* orthorhombic Hf2BiKO6 (Pmm2, orthorhombic), +3% strain applied along the [100] axis: DFT-PBEsol distance from oxygen to the furthest atom in its first coordination sphere 2.756 Å, average Poisson strain -0.592 %
* monoclinic Ta2InLuO8 (P2, monoclinic), (001) in-plane biaxial strain of +1.5%: DFT (r2SCAN) distance from oxygen to the furthest atom in its first coordination sphere 2.176 Å, lattice strain perpendicular to the (001) planes -1.264 %
* Sr2HfTiO6 (Amm2): DFT (r2SCAN) distance from oxygen to the furthest atom in its first coordination sphere 2.068 Å
* monoclinic ZrO2 (P21/c), +1.5% biaxial strain in the (001) plane: DFT-PBE distance from oxygen to the furthest atom in its first coordination sphere 2.323 Å, lattice strain perpendicular to the (001) planes -1.294 %
* SiGeO4 (P21/c), +2.25% biaxial strain in the (001) plane: DFT (r2SCAN) distance from oxygen to the furthest atom in its first coordination sphere 1.933 Å, lattice strain perpendicular to the (001) planes -1.158 %
* monoclinic TiZr2Pb3O9 (Pm, monoclinic), (001) in-plane biaxial strain of -1%: DFT-PBEsol distance from oxygen to the furthest atom in its first coordination sphere 2.219 Å, lattice strain perpendicular to the (001) planes 1.298 %
* orthorhombic ordered Ta0.5Nb0.5O2 (Cmmm, orthorhombic): DFT-PBEsol distance from oxygen to the furthest atom in its first coordination sphere 2.069 Å
* orthorhombic Zn2MgO3 (Cmc2_1, orthorhombic): DFT (LDA) distance from oxygen to the furthest atom in its first coordination sphere 1.959 Å
* orthorhombic ordered Sn0.75Si0.25O2 (Immm, orthorhombic), (001) in-plane biaxial strain of +1.5%: DFT-PBEsol distance from oxygen to the furthest atom in its first coordination sphere 2.072 Å, lattice strain perpendicular to the (001) planes -0.710 %
* monoclinic TiCu2MgO4 (C2/m, monoclinic), (100) in-plane biaxial strain of +2%: DFT-PBE distance from oxygen to the furthest atom in its first coordination sphere 2.166 Å, lattice strain perpendicular to the (100) planes -0.843 %
* orthorhombic Hf2InLiO6 (Pmm2, orthorhombic), external pressure of 3 GPa: DFT-PBEsol distance from oxygen to the furthest atom in its first coordination sphere 2.298 Å, volume change -3.078 %
* orthorhombic ordered Si0.25Ge0.75O2 (Immm, orthorhombic), external pressure of 3 GPa: DFT-PBEsol distance from oxygen to the furthest atom in its first coordination sphere 1.911 Å, volume change -1.213 %
* monoclinic Co2PdPbO4 (P2/m, monoclinic), -1.5% strain applied along the [010] axis: DFT-PBEsol distance from oxygen to the furthest atom in its first coordination sphere 2.180 Å, average Poisson strain 0.390 %
* orthorhombic Hf2TiO6 (C222, orthorhombic): DFT-PBEsol distance from oxygen to the furthest atom in its first coordination sphere 1.942 Å
* monoclinic GeSi2O6 (C2, monoclinic): DFT-PBE (remark: doubtful) distance from oxygen to the furthest atom in its first coordination sphere 1.769 Å
* m-NbLaO4, (001) in-plane biaxial strain of -1.5%: DFT-PBEsol distance from oxygen to the furthest atom in its first coordination sphere 1.941 Å, lattice strain perpendicular to the (001) planes 1.387 %